When gaseous AlMe2(OSiMe3) (name: dimethyl(trimethylsiloxo)aluminium) is calculated with binary-encounter-Bethe (BEB) theory on G0W0 levels//ωB97X-D3(BJ) (remark: this method missed its lab check), the maximum total ionisation cross section by electron impact is 24.2 Å².

We ran RPBE//r2SCAN+rVV10 on the reaction HF(g) → F(surface) + 1/2 H2(g) on initially clean ZrN(100) after adsorption of 9.5 F atoms per nm² (0.84 nm² cell) (remark: not checked against measurements; a rebuilt layer, which a real surface needn't reach; its electronic state is in doubt) and found that its integral reaction energy at this coverage, averaged from zero coverage is -1.69 eV.

When NbN [Fm-3m] (under a constant hydrostatic pressure of 4 GPa, in tension along [111], other stresses relaxed, stress and strain counted from the hydrostatic state) is calculated with RPBE (remark: in r2SCAN the structure is unstable, or nearly so, even before it's strained), the true tensile stress at 30% strain is 67.2 GPa, the true tensile stress at 32.5% strain is 73.0 GPa, the true tensile stress at 35% strain is 78.5 GPa, the true tensile stress at 37.5% strain is 83.3 GPa, the true tensile stress at 40% strain is 87.3 GPa and the true tensile stress at 42.5% strain is 90.6 GPa.

When a single Ta adatom on Al(111) under 3% of biaxial tension is calculated with r2SCAN+rVV10 (remark: not checked against measurements), the hopping barrier along the easiest diffusion direction is 0.393 eV and the energy barrier for the exchange mechanism with a surface atom is 0.151 eV.

When CoH(PF3)4* → Co(PF3)4* + H* on Si-terminated CoSi2(111) with 6.1 Si/nm² preadsorbed (1.49 nm² cell) is calculated with rev-vdW-DF2 (remark: this method missed its lab check on clean surfaces' barriers; the surface itself rearranges; the barrier may be too low, as DFT didn't follow the whole path), the reverse barrier referenced to the products adsorbed separately is 1.52 eV.

We ran r2SCAN+rVV10 on Ti-alloyed polar Pca2₁ Hf0.75Zr0.25O2 with Ti on 3.12% of cation sites (stress-free, one quasi-random Hf23Zr8TiO64 cell, single domain, axis 1 the long one and 3 along the polarization as counted from fluorite) and found that its e33 (clamped-ion) is 0.64 C/m², its internal-strain contribution to the piezoelectric constant e33 is -2.19 C/m² and its elastic stiffness coefficient C33, clamped-ion contribution is 447 GPa.

When Cu_i near the a-Al2O3/a-InGaZnO4 interface (1.2 Å into the amorphous InGaZnO4 from interface 1, bonded to 4 O at charge +3, bonded to 3 O at charge +1) is calculated with HSE06 (remark: one site in one model; the glass itself may hold the carrier; includes rebonding), the vertical charge transition level above the VBM of amorphous InGaZnO4 (charge +1 → +2) is 0.44 eV, the E_rel (q: +1 → +2, after the vertical transition) is 1.59 eV and the mass-weighted structural difference between the equilibrium geometries in charge states +2 and +1 is 6.9 amu^½ Å.

We ran rev-vdW-DF2 on the splitting of surface-bound CoH(PF3)4 into surface-bound Co(PF3)4 and H on the Co/Si-terminated (100) face of CoSi already carrying 2.6 N(CH3)2 adsorbates per square nanometer (1.56 nm² cell) (remark: this method missed its lab check on clean surfaces' barriers; the clean surface's value is doubtful) and found that its change in transition-state energy from the clean surface, with both energies relative to the gas is 0.32 eV.

We ran HISS on an O vacancy near the interface of amorphous ZrO2 on amorphous Al2O3 (0.6 Å into the amorphous ZrO2 from interface 1) (remark: one site in one model; the same calculation in HSE06 missed its lab check) and found that its E(+1/0) − EV, with EV of amorphous ZrO2 is 4.66 eV.

When gaseous Mn2(CO)10 (name: dimanganese decacarbonyl) is calculated with G0W0@ωB97X-D3(BJ)//ωB97X-D3(BJ) (remark: not checked against measurements), the binding energy of occupied level 1, counted from the highest, with levels of like energy grouped is 7.9 eV, the binding energy of occupied level 2, counted from the highest, with levels of like energy grouped is 8.3 eV, the binding energy of occupied level 3, counted from the highest, with levels of like energy grouped is 9.1 eV, the binding energy of occupied level 4, counted from the highest, with levels of like energy grouped is 14.0 eV, the binding energy of occupied level 5, counted from the highest, with levels of like energy grouped is 14.6 eV and the binding energy of occupied level 6, counted from the highest, with levels of like energy grouped is 14.8 eV.

When the HF-assisted H2O2 oxidation of the Si-Si bond of the Si model cluster SiH(SiH3)F-SiH3 in aqueous solution (3 further explicit waters, etchant at 1 mol/L, its parts already together, multistep oxidation) is calculated with PBE0-D3(BJ)/SMD//B3LYP-D4 (remark: this method missed its lab check; in ωB97M-V/SMD it lies below a neighboring minimum, so is no barrier from that side), the free energy of TS1 (Si–O formation with H transfer) relative to the isolated reactants at 25 °C is 40.4 kJ/mol.

When Nb_Si at the C-core 30° Shockley partial in the basal plane of SiC [P6_3mc, No. 186] (4H polytype, Burgers vector 1/3⟨1-100⟩, line along ⟨11-20⟩, glide plane (0001), core structure: glide set, with its core atoms paired along the line, one defect per 12.3 Å of line) is calculated with r2SCAN (remark: this method missed its lab check in Si; the core shifts or is rebuilt, so it depends on the defects' spacing), the defect–dislocation binding energy at midgap EF, q = -1 at the core and q = +1 in the bulk, positive for attraction is 1.42 eV, the defect–dislocation binding energy for q = +1, positive for attraction is 0.80 eV, the defect–dislocation binding energy for q = 0, positive for attraction is 1.61 eV and the defect–dislocation binding energy for q = -1, positive for attraction is 3.02 eV.

We ran RPBE on an isolated Ti adatom on Rh(100) (remark: the same calculation in r2SCAN+rVV10 missed its lab check on metal adatoms) and found that its adatom binding energy relative to the free atom (negative = bound) is -6.311 eV.

We ran PBEsol on HSE06 geometries on tantalum on the aluminum site in α-Al2O3 (charge -3, spin 1/2, about C1 symmetry) (remark: this charge is never the stable one) and found that its integrated spin density summed over all Al sites is 0.14 electrons, its integrated spin density summed over all O sites is 0.27 electrons and its integrated spin density summed over all Ta sites is 0.59 electrons.

When polar orthorhombic (Pca21) HfO2 with Y on 6.25% of the cation sites, Gd on 6.25% of the cation sites and compensating vacancies on 3.12% of the O sites (stress-free, one quasi-random Hf28Y2Gd2O62 cell, uniform polarization reversal with oxygen crossing the cation planes, through Pbcm) is calculated with r2SCAN+rVV10 (remark: 4f levels left out), the volume per cation at the transition state is 33.43 Å^3 and the calculated VBM–CBM gap (at the transition state) is 3.8 eV.

We ran harmonic transition-state theory on optB88-vdW//rev-vdW-DF2 on the reaction CH3CH2OH* → CH3CH2O* + H* on Ru(0001) precovered with 9.8 O per nm² (1.02 nm² cell) (remark: the same calculation in rev-vdW-DF2 missed its lab check on clean surfaces' barriers; any barrier to entering the layer is left out) and found that its log10 of the reactive uptake coefficient at 300 °C, excluding site blocking by the layer is -2.8.